First-principles data

Within optB88-vdW, RuSn2 (I4/mcm) is found to have a mean density of states in a window of roughly ±0.2 eV centred on E_F of 0.738 states/eV per atom.
Within evGW@r2SCAN, patrónite (VS4) is found to have a computed minimum direct energy gap of 1.881 eV. As measured, it has a band gap of 1.0 eV (approximate).
Within GGA-PBEsol, MoIrGe (Imma) is found to have a bulk elastic modulus of 250 GPa.
Within r2SCAN+D3(BJ), GaCl2I (C2/m) (at 1.5 GPa) is found to have a lowest optical-branch frequency at the BZ center (negative for an imaginary mode) of 38.84 cm⁻¹.
Within PET-OMat-S (machine-learned potential), Mo3N2 (R-3c) is found to have an E_form of -0.33 eV per atom.
Within GGA-PBEsol, Mg4InGaSb2N8 (Pm) is found to have a harmonic average of the effective mass of holes over crystal directions of 0.474 m0, a Hill shear modulus of 63.02 GPa, a polycrystalline Young's modulus (Hill) of 162.9 GPa, a highest Γ-point phonon frequency of the simulation cell of 704.3 cm⁻¹, an energy relative to the composition-weighted average of Mg2InSbN4 and Mg2GaSbN4 in their Pmn21 forms of 7.588 meV per atom and a ν_H of 0.293.
Within r2SCAN meta-GGA, CsBr (P63/mmc) is found to have a computed VBM–CBM gap of 4.89 eV. Experimentally, CsBr (CsCl type, Pm-3m) has a band gap of 7.3 eV (mostly low-temperature values).
Within r2SCAN meta-GGA, Al5P3As2 (R3m) is found to have a computed minimum direct energy gap of 2.732 eV.
Within GGA-PBEsol, La2Rh4CuNiB2 (I4/mmm) is found to have a lowest optical-branch frequency at the BZ center (negative for an imaginary mode) of 11.71 cm⁻¹.
Within r2SCAN+rVV10, In4Al3GaO12 (P-1) is found to have a mean atomic volume of 9.9 Å^3/atom.
SnGePb6 (P3m1) was studied in DFT-LDA, where its lowest optical-branch frequency at the BZ center (negative for an imaginary mode) equals 15.81 cm⁻¹.
CoFe3Cu (P2/m) was studied in GGA-PBEsol, where its average distance d_avg from Cu to the 12 nearest atoms equals 2.505 Å and its average distance d_avg from Fe to the 12 nearest atoms equals 2.495 Å.